compound; symmetry; system; functional; remark; result
Al10MoW; P312, No. 149; neutral antisite W on the Al sublattice (site 3 of 5), 36-site supercell; DFT-PBE; -; "average displacement of first-nearest-neighbor atoms away from the defect site -0.017 Å; max. displacement of host atoms 0.056 Å"
Pb5Se3Te2 (100); C2/m, No. 12; 6.4 Å thick film; DFT (LDA); doubtful: it includes the strain energy of another functional's geometry; surface energy γ 0.57 J/m^2
AlIn2P3 (010); Imm2, No. 44; 12.2 Å thick film; PBE+D3(BJ); -; ionisation energy 5.21 eV
orthorhombic MgSiN2 (100); -; 13.2 Å thick film; PBEsol+D3; doubtful: it includes the strain energy of another functional's geometry; surface energy γ 2.46 J/m^2